First-principles data

[r2SCAN+rVV10 fit to orders] Mn₂TlAsTe (I4mm), transition: Néel: Curie–Weiss temperature Θ_CW from exchange parameters fitted to magnetic orderings = -2120 K
[r2SCAN fit to orders] HTT La₂NiO₄, transition: Néel: Curie–Weiss temperature Θ_CW from exchange parameters fitted to magnetic orderings = -874 K, width of the magnon spectrum from mapping the energies of magnetic orders onto a spin model = 196 meV, magnon speed from a fit to the energies of magnetic configurations = 74.8 km s⁻¹; vs measured: La2NiO4 (phase not stated): Curie-Weiss temperature = -500 K (approximate, high-temperature Curie-Weiss fit, magnetic susceptibility)
[r2SCAN fit to orders] Sr2Mn5As4F2 (P-4m2), transition: Curie: Curie–Weiss temperature Θ_CW from exchange parameters fitted to magnetic orderings = -2266 K
[r2SCAN+U fit to orders] K₂MnP₂O₇ (P1), transition: Néel: Curie–Weiss temperature Θ_CW from exchange parameters fitted to magnetic orderings = -12 K